Q: What does DFT (r2SCAN) give for Zr on Si's site at the 90° Shockley partial in Si [Fd-3m] (Burgers vector 1/6⟨112⟩, line along ⟨110⟩, glide plane (111), core structure: glide set, with the double-period reconstruction, one defect per 15.4 Å of line)?
A: The shortest bond length of Zr at the dislocation core in the 0 charge state is 2.61 angstrom, the Löwdin charge on Zr at the dislocation core in charge state 0 is 0.50 e, the distance of the lowest-energy site from the dislocation core centre, charge state 0 is 2.3 angstrom and the excess Voronoi volume of its most stable site in the clean dislocation core, for charge state 0 is -2.7 %.